{"compound": "ordered Hf₀.₅Zr₀.₅Cu", "space_group": "P4mm, No. 99", "method": "optB88-vdW", "E_form [eV per atom]": -0.17}